According to DFT (LDA), Al₂B₅N₇ (No. 5) has a formation energy of -1.44 eV atom⁻¹.
At the DFT-r2SCAN level, CaCuBi (No. 216) (remark: doubtful: it includes the strain energy of another functional's geometry) shows a formation energy of -0.56 eV atom⁻¹.
At the PET-OMat-S (machine-learned potential) level, WNiAl (No. 65) (remark: doubtful: it relaxed to a cell whose proportions differ from the given one's by over 8%) shows a formation energy of -0.15 eV atom⁻¹.
At the DFT-HSE06 level, δ-FeAl₃Si₂ (No. 60) shows a formation energy of -0.05 eV atom⁻¹.